transition-state theory on r²SCAN+rVV10 predicts that MoO2Cl2 adsorbed on a full inhibitor layer of octylphosphonic acid (bound by OctPO3H2 → PC8H18O3* + ½ H2; 5.0 per nm²) on pristine TiN(100) (1.78 nm² cell) (remark: not checked against measurements; with estimated vibrations) has a log10 of the first-order rate constant for molecular desorption in s⁻¹ at 250 °C of 12.2.
transition-state theory on rev-vdW-DF2//r²SCAN+rVV10 predicts that the reaction C3H4F3S* → C3H3F3 + SH* at a full inhibitor layer of CF3C2H4SH (bound by CF3C2H4SH → C3H4SF3* + ½ H2; 5.7 per nm²) on bare Ru(0001) (1.57 nm² cell) (remark: r2SCAN+rVV10 missed its lab check on layers' densities and losses; with estimated vibrations) has an Arrhenius activation energy for the forward reaction (250 °C) of 1.83 eV, a log10 of the forward reaction rate constant in s⁻¹, T = 250 °C of -4.5 and a log10(k<sub>rev</sub>/s⁻¹) at 250 °C of 7.5.
r²SCAN+rVV10 gives WF6 adsorbed on a full inhibitor layer of aniline (bound by aniline → C6H6N* + ½ H2; 2.7 per nm²) on W (110), bare (1.48 nm² cell) (remark: not checked against measurements; the adsorbed precursor is ionized, so this holds only at about one per cell) an adsorption energy of the intact molecule, negative when bound of -1.20 eV.
optB88-vdW//r²SCAN+rVV10 predicts that the reaction CCTBA → Co2(CO)5(C6H10)* + CO (CCTBA = dicobalt hexacarbonyl tert-butylacetylene) on amorphous SiO2 with 4.1 OH per nm² (1.45 nm² cell) (remark: r2SCAN+rVV10 missed its lab check on barriers; an approximate top, which may be no true saddle; an unconfirmed saddle; one patch of a glass that a learned potential made; the saddle may be that of another motion; the slab has a lower form) has an apparent activation energy relative to the separated reactants of 0.26 eV.